DFT results

m-zirconium oxide, substitutional C impurity at the O site, charge -1, spin 1/2, on the O site with 4 Zr at a mean 2.21 Å, about C1 symmetry, nucleus: Zr with 6 O at 2.10 to 2.25 Å and 1 C at 2.24 Å, 2.24 Å from the atom with the most spin / PBEsol on HSE06 geometries (remark: this charge is never the stable one) / ⁹¹Zr quadrupole coupling constant CQ: 30.9 MHz / atomic spin population (Voronoi partitioning): 0.001 electrons